We ran r2SCAN meta-GGA on tetragonal CrTa₂Ti (P4/mmm, #123) and found that its formation energy is 0.10 eV/atom. We ran r2SCAN meta-GGA on orthorhombic RuBaN₃ (Cmcm, #63) and found that its formation energy is -0.35 eV/atom. When triclinic C₂₂H₂₂O₄ (P1̄, #2) is calculated with r2SCAN+rVV10, the formation energy is -0.18 eV/atom. When orthorhombic Rh₂Ca₄Ba (Ima2, #46) is calculated with r2SCAN meta-GGA, the formation energy is -0.23 eV/atom. We ran r2SCAN+rVV10 on triclinic C₁₈H₁₂BrNO₃ (P1, #1) and found that its formation energy is -0.04 eV/atom. We ran r2SCAN+rVV10 on monoclinic PaLiSe₃ (C2/c, #15) and found that its formation energy is -1.47 eV/atom. When orthorhombic Nb₄TaTi₃ (Immm, #71) is calculated with r2SCAN meta-GGA, the formation energy is 0.04 eV/atom. We ran r2SCAN meta-GGA on KPO3NH3 (P21/c) and found that its formation energy is -1.54 eV/atom. We ran r2SCAN+rVV10 on orthorhombic Sr₂BaS₃ (Immm, #71) and found that its formation energy is -2.46 eV/atom. When triclinic C₁₂H₂₈Cl₂CuN₄O₁₀ (P1̄, #2) is calculated with r2SCAN+rVV10, the formation energy is -0.28 eV/atom. When monoclinic GaP₂O₆F (C2/c, #15) is calculated with r2SCAN meta-GGA, the formation energy is -2.31 eV/atom. We ran r2SCAN meta-GGA on tetragonal Mo₂TaB₂ (P4/mbm, #127) and found that its formation energy is -0.50 eV/atom.